Simulation summary

Calculations on Cs2AgTaS4 (space group Fddd) with r²SCAN and r²SCAN+rVV10 yield a low-frequency dielectric constant of 6.2. Calculations on K2Fe2O(AsO4)2 (space group Pnma) with r²SCAN+U and HSE06 yield a low-frequency dielectric constant of 10.7. With r²SCAN, we obtain for Cd2Ta2O7 (space group Fd-3m) a low-frequency dielectric constant of 119.0. With r²SCAN and r²SCAN+rVV10, we obtain for O13 Sc2 Te5 (space group No. 2) a low-frequency dielectric constant of 16.7.